Formula	Symmetry	Case	Theory	Remark	Result
Ti₂Pt₃Ni₃	Pmmm	under uniaxial strain of -1% in the [010] direction	r2SCAN	-	ΔE vs. the undeformed cell 1.119 meV atom⁻¹; axial stress under uniaxial loading (tensile positive) -2.396 GPa
Pd6Cu	R-3	-	PET-MAD-S 1.6 (machine-learned potential)	-	incompressibility 170 GPa
GeBi₂S₂Te₂	Pmm2	pressure: 0.5 GPa	r²SCAN+D3(BJ)	-	V/N 29.6 Å³ per atom
CdSc₂SnO₆	R3	under uniaxial strain of -0.5% in the [0001] direction	r2SCAN	-	median photon energy of the optical transitions 8.319 eV; ΔE vs. the undeformed cell 0.218 meV atom⁻¹; axial stress under uniaxial loading (tensile positive) -0.869 GPa
pyrochlore calcium pyrotantalate	-	(001) plane strained biaxially by -2%	PBEsol	-	hole effective mass (harmonic mean over directions) 1.536 m0; ΔE vs. the undeformed cell 10.59 meV atom⁻¹; mean in-plane stress σ_∥ (positive = tensile) -6.439 GPa
MnRh	Pm-3m	spins up-up-down	PBEsol+SOC	-	magnetization M 0.68 Bohr magnetons per atom
Sr2SnI6	R-3m	at 3 GPa	HSE06+D3	-	volume strain ε_V -16.12 %
delafossite silver indium oxide	R3̄m	-	LDA	-	incompressibility 136 GPa
NbMnRuGa	F-43m	-	PBEsol	-	second-order elastic constant C12 183.5 GPa; second-order elastic constant C44 117.9 GPa; maximum site-projected spin moment 0.935 Bohr magnetons; spin-orbit-induced magnetic anisotropy energy (positive for an easy axis) 0.000 meV atom⁻¹; volumetric magnetocrystalline anisotropy K_mc (positive for easy axis, negative for easy plane) 0.000 MJ/m³; orbital moment of the most magnetic element 0.039 Bohr magnetons
BaFe₄O₇	P6₃/m	-	r²SCAN+rVV10	not the ground state	formation enthalpy -1.87 eV per atom
La₂Y₃ScO₉	P3m1	-	HSE06	-	calculated E_gap 4.83 eV
C₂₀H₁₀N₄S₂	P1̄	pressure: 1 GPa	B3LYP	-	calculated smallest direct gap 1.753 eV